First-principles data

Formula, System, Method, Shortest W–C distance [Å], W–P separation [Å]
gaseous W(CO)5(PH3)⁻, "doublet, in loosely held pieces, anion of: pentacarbonyl(phosphine)tungsten", ωB97X-D3(BJ), 1.951, 3.948